- gaseous LaO, name: lanthanum monoxide: r2SCAN-D4//ωB97X-D3(BJ) (remark: not checked against measurements; the ion may have a lower form) AEA 0.79 eV, anion VDE 0.87 eV
- gaseous RuCl2(OH)⁻, quintet, anion of: dichloro(hydroxo)ruthenium: r2SCAN-D4//ωB97X-D3(BJ) (remark: the singlet is spin-contaminated, so the true gap may differ much) electronic energy difference (singlet minus quintet) 0.59 eV
- gas-phase reaction MoO2 → MoO + O: r2SCAN-D4//PBE0-D3(BJ) (remark: not checked against measurements) molar reaction enthalpy at 298 K 642.4 kJ mol⁻¹
- YAl3N4 [No. 8], Mg_Al, ordered compound, not a random alloy, Wyckoff site 2a, 4 × N at d_avg = 1.95 Å: r2SCAN (remark: this charge state isn't settled) magnesium Bader net charge at a total defect charge of +2 1.69 e
- sliding α-In2Se3 vdW bilayer (inner cation planes fourfold coordinated, initial stacking AcBbA BcCaB, final stacking AcBbA CaAbC), atomic planes listed from the bottom, A/B/C for anions and a/b/c for cations: LDA (remark: not checked against measurements) 2D elastic stiffness c11 (single layer) 71.7 N/m, 2D elastic stiffness c12 (single layer) 30.3 N/m
- antipolar orthorhombic (Pbca) HfO2 with Al on 12.5% of the cation sites and compensating vacancies on 3.12% of the O sites, with the dopants clustered on neighbouring sites, stress-free, Hf28Al4O62 cell: r2SCAN+rVV10 average Bader charge of Al 2.59 e, average Bader charge of Hf 2.72 e, average Bader charge of O -1.40 e
- a C dangling bond (backed by three Si, a C adatom over a second-layer C) with N in place of the C near the interface of SiO2 on the polar faces of 4H-SiC, 0.4 Å into the amorphous SiO2 from interface 1, the Si face, (0001), of 4H-SiC against SiO2: HSE06 (remark: one site in one model; includes a wider rearrangement of the stack; this method missed its lab check) (+1/0) charge transition level above the VBM of 4H-SiC 1.22 eV, (0/-1) charge transition level above the VBM of 4H-SiC 2.08 eV
- the gas-phase dissociative ionization e⁻ + SiMe(OH)2 → SiMe(OH) + OH⁺ + 2 e⁻: ωB97M-V//ωB97X-D3(BJ) (remark: not checked against measurements) 0 K thermochemical limit for the reaction 16.74 eV